DFT results

| crystal | symmetry | method | result |
|---|---|---|---|
| tetragonal NaMg₄Pd₅ | P4/mmm | r²SCAN | nearest-neighbour Mg–Pd distance 2.66 Å; nearest-neighbour Na–Pd distance 3.02 Å |
| orthorhombic RbKPdS₂ | Imm2 | r²SCAN+rVV10 | nearest-neighbour Pd–S distance 2.38 Å; nearest-neighbour Rb–S distance 3.28 Å; nearest-neighbour K–S distance 3.30 Å |
| tetragonal CrMnIr₄Ga₂ | P4/mmm | r²SCAN | nearest-neighbour Cr–Ir distance 2.60 Å; nearest-neighbour Ir–Ga distance 2.60 Å; nearest-neighbour Mn–Ir distance 2.63 Å |
| Li3La2PaSe6 | C2/m | r²SCAN+rVV10 | nearest-neighbour Li–Se distance 2.79 Å; nearest-neighbour Pa–Se distance 2.89 Å; nearest-neighbour La–Se distance 3.00 Å |
| orthorhombic FrCeAuTe₃ | Cmcm | r²SCAN+rVV10 | nearest-neighbour Au–Te distance 2.74 Å; nearest-neighbour Ce–Te distance 3.06 Å; nearest-neighbour Fr–Te distance 3.86 Å |
| cubic Cs₂TlCrBr₆ | Fm3̄m | r²SCAN+U+rVV10 | nearest-neighbour Cr–Br distance 2.52 Å; nearest-neighbour Tl–Br distance 3.07 Å; nearest-neighbour Cs–Br distance 3.96 Å |
| orthorhombic CrAu₁₄In | Amm2 | r²SCAN | Au–Au nearest-neighbor distance 2.87 Å; nearest-neighbour Cr–Au distance 2.88 Å; nearest-neighbour Au–In distance 2.89 Å |
| tetragonal SrIrAuGa₂ | P4/nmm | r²SCAN | nearest-neighbour Ir–Ga distance 2.45 Å; nearest-neighbour Au–Ga distance 2.64 Å; nearest-neighbour Sr–Ga distance 3.35 Å |